Simulation summary

## AgBrCl, neutral Va(Ag) in a sheet, 36-atom host supercell
r²SCAN+D3(BJ)-ATM results
density of states within about 0.4 eV of the Fermi level: 0.694 states/eV per atom

## Ba2IrCu (R3m), Au(Cu), 1/7 substitution
r²SCAN+SOC results
remark: doubtful: it includes the strain energy of another functional's geometry
substitution energy: -0.76 eV

## TaTiRh2Cu8 (P-4m2)
BEEF-vdW results
density of states within about 0.4 eV of the Fermi level: 0.533 states/eV per atom

## Ge3SSeTe (P1), neutral Va(Te) (site 2 of 2), relative to the pure elements, supercell of 36 atoms
MS-PBEl results
remark: doubtful: it includes the strain energy of another functional's geometry
formation energy: 1.60 eV

## WSiC2 (11-20) surface (R3m), 6.2 Å thick film
r2SCAN results
ionization potential: 4.73 eV

## Cd4FeOTe2Se2 (C2)
r2SCAN results
volume: 26.8 Å³/atom

## KHgC3N3S3 (P2_1/m), B(C) (site 3 of 3), 1/12 substitution
r2SCAN results
net spin moment of the cell: 1 μB
largest spin moment on one atom: 0.356 μB

## MgY2Zn3Cd (Cm)
r2SCAN results
density: 5.772 g/cm³
mean distance to the nearest neighbour: 2.764 Å
lattice constant a: 10.37 Å
lattice constant b: 4.537 Å
lattice constant c: 6.561 Å
β of the conventional cell: 107.8 °

## PdAl2 (Pnma)
TM results
density of states within about 0.4 eV of the Fermi level: 0.243 states/eV per atom

## cubic calcium metasilicate perovskite (Pm-3m), Pd(Si), dopant: Pd, 25%
r2SCAN results
theoretical widest gap near the Fermi level: 3.751 eV
theoretical gap between filled and empty levels: 1.441 eV

## Cu8P (I4/mmm), neutral P(Cu) (next to 10 Cu and 2 P), 27-atom host supercell, P-rich regime
BEEF-vdW results
remark: doubtful: it includes the strain energy of another functional's geometry
formation energy: 0.53 eV

## ZrTiN2H2 (P4mm)
r2SCAN results
reflectance at 589 nm: 32.18 %
extinction coefficient at 589 nm: 0.566
refractive index at 193 nm: 2.604
extinction coefficient at 193 nm: 1.426

## CdZn3Se2Te2 (11-20) surface (P3m1), 10.5 Å thick film
HSE06 results
electron affinity: 3.58 eV

## In5Al2As4Sb3 (Cm), Zn(Al) (next to 3 As and 1 Sb), 1/6 substitution
r²SCAN+rVV10 results
remark: doubtful: it includes the strain energy of another functional's geometry
substitution energy: 0.59 eV

## Zr10NiSnSb4 (C2)
r²SCAN+rVV10 results
density of states within about 0.4 eV of the Fermi level: 0.790 states/eV per atom

## V2WMo2 (0001) surface (R-3m), 13.3 Å thick film
r²SCAN+SOC results
surface energy: 3.27 J/m2